Calculated properties

periclase (magnesium monoxide), Li in an interstitial position (Li_i), charge +1 | GGA-PBEsol | direction-independent on-site spring constant k of lithium 13.9 eV/Å²
cubic diamond (carbon), Li in an interstitial position (Li_i), charge +1 | GGA-PBEsol (remark: from a small supercell, whose images affect the defect strongly) | direction-independent on-site spring constant k of lithium 28.8 eV/Å²